Crystal, Space group, System, Functional, Remark, Surface energy per unit area [J/m²]
Sc3ZrO, Cm, (20-1) surface, r2SCAN+rVV10, -, 1.63
orthorhombic LiNiMnO4, "Imma, orthorhombic", (110) slab, r²SCAN, may be polar, 1.26
BaYCuSe3, Cmcm, (010) surface, r2SCAN+rVV10, -, 0.74
Bi2Sb2S3, R-3m, (0001) surface, r2SCAN+rVV10, -, 0.18
Pd15AgSn4, P4/mmm, (113) surface, r²SCAN, -, 1.37
triclinic Ga3Mo(NO2)4(NO3)16, "P1, triclinic", (11-1) slab, r2SCAN+rVV10, perhaps lowered by a distortion, 0.18
orthorhombic Ca3Au2Bi2, "Immm, orthorhombic", (114) slab, r2SCAN+rVV10, -, 0.63
Hf3AlC2 MAX phase, -, (20-21) slab, r²SCAN, -, 2.21
rhombohedral Hf5Al2C3, "R-3m, rhombohedral", (01-12) slab, r²SCAN, -, 2.02
rhombohedral NaAcS2, "R-3m, rhombohedral", (10-17) slab, r²SCAN, -, 0.45
triclinic ordered In0.0625Ga1.9375O3, "P1, triclinic", (111) slab, r²SCAN, -, 1.40
tetragonal Ba3Ru2O7, "I4/mmm, tetragonal", (001) slab, r²SCAN, -, 0.44
tetragonal Fe6AlSn, "P4/mmm, tetragonal", (113) slab, r²SCAN, -, 1.79
hexagonal HfOsGe, "P-62m, hexagonal", (10-11) slab, r²SCAN, -, 2.19
Hf5CrSb2, I4/mcm, (110) surface, r²SCAN, -, 1.34
monoclinic TlGe3SbTe5, "Cm, monoclinic", (010) slab, r2SCAN+rVV10, perhaps lowered by a distortion, 0.43